Crystal & Symmetry & Case & Functional & Remark & Calculated bandgap [eV] \\
\hline
ordered PbHf0.5Ti0.5O3 & R3m & - & GGA-PBE & - & 2.49 \\
Nb3WO8 & P2/m & -1% biaxial strain in the (001) plane & PW91 & - & 0.00 \\
BiSb3Se6 & R3m & - & HSE & doubtful: the step to a band edge, which was taken from another method's bands, may not hold here & 0.00 \\
GaScYN3 & Pm & in the YScAlN3 lattice & r²SCAN & - & 1.28 \\